GdLa (No. 194), (0001) face | r2SCAN meta-GGA | surface energy γ 0.78 J m-2
BiPb (No. 63), (111) face | optB86b-vdW | surface energy γ 0.45 J m-2
Bi2CuLa (No. 129), (112) face | r²SCAN+rVV10 | surface energy γ 0.90 J m-2
pyrite-type CdS2, (511) face | r²SCAN+rVV10 (remark: may be polar) | surface energy γ 0.65 J m-2
Ti3BO (No. 31), (031) face | r2SCAN meta-GGA | surface energy γ 2.38 J m-2
TaS3 (No. 11), (102) face | r²SCAN+rVV10 | surface energy γ 0.34 J m-2
V2Cd2O7 (No. 109), (301) face | r²SCAN+U (remark: may be polar) | surface energy γ 0.92 J m-2
Ga2MgLuSrS6F (No. 149), (0001) face | r²SCAN+rVV10 (remark: may be polar) | surface energy γ 0.82 J m-2
TlNiDy (No. 189), (30-32) face, no spin | r2SCAN meta-GGA | surface energy γ 1.14 J m-2
dhcp La (No. 194), (10-12) face | r2SCAN meta-GGA | surface energy γ 0.76 J m-2
PbO (No. 74), (112) face | r2SCAN meta-GGA (remark: perhaps lowered by a distortion) | surface energy γ 0.19 J m-2
LiSr15(O2)16 (P1), (010) surface | r2SCAN meta-GGA | surface energy γ 0.58 J m-2